Calculated properties

Formula & Space group & System & Method & Remark & Result \\
\hline
orthorhombic CsBrF$_{2}$ & Pnnm, #58 & under biaxial strain of +1% in the (010) plane & GW (G0W0@HSE06) & - & theoretical band gap 8.11 eV \\
AgNCO & P21/m & -3% uniaxial strain along [100] & PET-MAD-S 1.6+D3(BJ) (machine-learned potential) & - & energy relative to the unstrained cell 1.210 meV/atom; uniaxial stress, positive in tension -0.957 GPa \\
HfMo3C2N2 & P-3m1 & - & MACE-MPA-0 (machine-learned potential) & without LO-TO splitting & top optical phonon 541 cm-1 \\
monoclinic Rh$_{2}$Co$_{3}$Ni & C2/m, #12 & - & TM & - & density of states within about 0.2 eV of the Fermi level 1.131 states/eV per atom; spin polarisation near the Fermi level -39.73 %; largest spin moment on one atom 1.920 μB \\
tetragonal BaCuAl$_{3}$ & I4mm, #107 & - & GGA-PBEsol & - & density of states within about 0.2 eV of the Fermi level 0.473 states/eV per atom; shear modulus (Hill average) 36.57 GPa; Young's modulus (Hill average) 91.71 GPa; elastic constant C11 114.9 GPa; elastic constant C12 20.19 GPa; elastic constant C13 50.54 GPa \\
trigonal RbKZn$_{2}$P$_{2}$ & P$\bar{3}$m1, #164 & - & PET-OMAD-S (machine-learned potential) & - & energy of formation -0.43 eV/atom \\
trigonal AcCuSeO$_{6}$ & P312, #149 & - & r²SCANh & - & net moment 0.22 μB/atom \\
tetragonal V$_{3}$Mo$_{5}$ & P4/mmm, #123 & under biaxial strain of -0.5% in the (001) plane & r²SCAN & - & strain normal to the (001) plane 0.354 % \\
monoclinic nickel diarsenate & C2/m, #12 & at 15 GPa & PBEsol+DMFT & - & theoretical band gap 4.38 eV \\
trigonal Ga$_{2}$SeS & P3m1, #156 & - & MACE-MPA-0+D3(BJ) (machine-learned potential) & - & lowest optical phonon at the zone centre (negative if imaginary) 22.98 cm⁻¹ \\
CdZnGeSe4 & I-4 & +1.2% uniaxial strain along [100] & r²SCAN & - & theoretical band gap 1.31 eV \\
Cs2SnCd2Te4 & C2/m & - & GGA-PBEsol & - & lowest optical phonon at the zone centre (negative if imaginary) 35.34 cm⁻¹; mean electronic relative permittivity 8.287; long-wavelength refractive index (mean over directions) 2.879 \\
trigonal In$_{5}$GaP$_{5}$As & P3m1, #156 & under biaxial strain of -1% in the (11$\bar{2}$0) plane & HSE & - & theoretical smallest direct gap 0.932 eV \\
tetragonal BaZnAlSi$_{2}$ & I$\bar{4}$m2, #119 & - & r²SCAN & - & lattice constant a 4.524 Å; lattice constant c 10.23 Å; density 4.534 g/cm³; mean distance to the nearest neighbour 2.739 Å \\
GaBNSb & P3m1 & +3.6% biaxial strain in the (0001) plane & GGA-PBEsol & - & density of states within about 0.2 eV of the Fermi level 0.148 states/eV per atom; Drude plasma energy (mean over directions) 2.653 eV; Drude plasma energy (in the basal plane) 2.988 eV; resistivity times mean free path, ρλ (mean over directions) 38.81 10⁻¹⁶ Ω m²; resistivity times mean free path, ρλ (in the basal plane) 31.00 10⁻¹⁶ Ω m²; energy relative to the unstrained cell 30.32 meV/atom \\
chalcopyrite AgGaS2 & I-42d & +3% biaxial strain in the (110) plane & r²SCAN & - & lowest optical phonon at the zone centre (negative if imaginary) 34.73 cm⁻¹ \\
cubic ZrRuS & F$\bar{4}$3m, #216 & - & HSE & - & volume 17.2 Å³/atom \\
cubic MgZrCu$_{4}$ & F$\bar{4}$3m, #216 & - & HSE & without LO-TO splitting & top optical phonon 292 cm-1 \\
tetragonal Pd$_{5}$Au$_{2}$Cu & I4/mmm, #139 & - & HSE12 & doubtful & density of states within about 0.2 eV of the Fermi level 0.454 states/eV per atom \\
Cs5F4Cl & C2/m & - & HSE & - & theoretical smallest direct gap 6.457 eV \\
La2SSeH2 & P-3m1 & - & LDA & - & volume 17.9 Å³/atom \\
rhombohedral ScIn$_{2}$AlN$_{4}$ & R$\bar{3}$m, #166 & - & PET-OMat-S (machine-learned potential) & - & shear modulus (Hill average) 102.1 GPa; Young's modulus (Hill average) 257.1 GPa; elastic constant C11 332.6 GPa; elastic constant C12 123.1 GPa; elastic constant C13 81.04 GPa; elastic constant C33 368.9 GPa \\
orthorhombic BaTi$_{2}$N$_{3}$ & Immm, #71 & - & TM & - & energy of formation -1.45 eV/atom \\
hexagonal Zr$_{4}$InN$_{2}$S & P$\bar{6}$m2, #187 & - & r²SCAN & - & resistivity from phonons at 300 K (in the basal plane) 25.59 μΩ cm; resistivity from phonons at 300 K (along c) 83.06 μΩ cm; electron-phonon coupling constant λ 0.448; electrons' mean free path at 300 K 5.770 nm \\
cubic Zn$_{2}$Ge & Fm$\bar{3}$m, #225 & - & r²SCAN & - & energy of formation 0.08 eV/atom \\
monoclinic PtAu$_{2}$ & C2/m, #12 & +2.4% [100] uniaxial strain & AM05 & - & theoretical band gap 0.00 eV \\
Ba2MgSeO6 & Fm-3m & - & LDA & - & energy of formation -2.40 eV/atom \\
rhombohedral AlBN$_{2}$ & R3m, #160 & at 6 GPa & GGA-PBEsol & without LO-TO splitting & top optical phonon 1044 cm-1 \\
tetragonal W$_{2}$Ga & I4/mcm, #140 & - & HSE & - & energy of formation 0.29 eV/atom \\
trigonal BaRhO$_{6}$I & P312, #149 & +2.25% shear, axes [11$\bar{2}$0] and [0001] & GGA-PBEsol & - & energy relative to the unstrained cell 0.820 meV/atom; shear stress 0.756 GPa \\
Sr4Sn2Si3Ge & Cm & - & PET-OMat-S (machine-learned potential) & - & volume 27.7 Å³/atom \\
tetragonal Ni$_{5}$SbTe$_{2}$ & I4/mmm, #139 & - & rVV10 & - & lowest optical phonon at the zone centre (negative if imaginary) 62.52 cm⁻¹ \\